Calculated properties

C12H8N2O4S3 in P-1 was studied in r²SCAN+rVV10, where its distance between the nearest carbon and hydrogen atoms equals 1.08 Å, its distance between the nearest oxygen and nitrogen atoms equals 1.23 Å, its closest C–C contact distance equals 1.38 Å, its distance between the nearest carbon and sulfur atoms equals 1.77 Å and its closest S–S contact distance equals 2.07 Å.